In$_{5}$Mg$_{4}$Sc (P4/mmm, #123) / r²SCAN / volume 22.6 A^3/atom
NpEu$_{2}$SrO$_{6}$ (C2/m, #12) / r2SCAN+U / volume 16.2 A^3/atom